Computed values

Formula	System	Method	Remark	Thermochemical threshold energy at 0 K [eV]
dissociative electron ionisation of an isolated HfCl3(NC4H8) molecule into HfCl2(NC4H8)⁺, atomic chlorine and 2 outgoing electrons	ligand: pyrrolidino	PBE0-D3(BJ)//ωB97X-D3(BJ)	not checked against measurements	11.92